{"formula": "Ti3Ru2", "sg": "P4/mmm", "case": "(101) surface, 9.0 Å film", "xc": "LDA", "DOS within ~0.2 eV of EF [states/eV per atom]": 0.864}
{"formula": "Nb3W5", "sg": "Im-3m", "case": "neutral W vacancy (next to 8 W), 32-atom cell", "xc": "PBEsol", "DOS within ~0.4 eV of EF [states/eV per atom]": 0.674}